First-principles data

With TASK, we obtain for Co7In [Fm-3m] a total magnetic moment per atom of 1.60 μ_B/atom.

With GGA-PBEsol, we obtain for Sc3Fe2RuSi3 [Amm2] (-3.6% equibiaxial strain in (001), other strain components zero) a total magnetic moment per atom of 0.04 μ_B/atom.